Computed values

We ran DFT (PBEsol) on InGa₄P₂As₃ (I4̄m2, tetragonal) and found that its elastic constant C13 is 52.14 GPa, its elastic constant C33 is 111.0 GPa, its elastic constant C44 is 53.77 GPa, its Poisson's ratio (Hill average) is 0.253, its Vickers hardness (empirical estimate) is 6.368 GPa and its longitudinal speed of sound in a polycrystal is 5.058 km/s.
When PtNi₂Cu₃ (010) (Cm, monoclinic) (6.5 Å slab) is calculated with r2SCAN meta-GGA, the net magnetic moment is 0.2 μB per atom.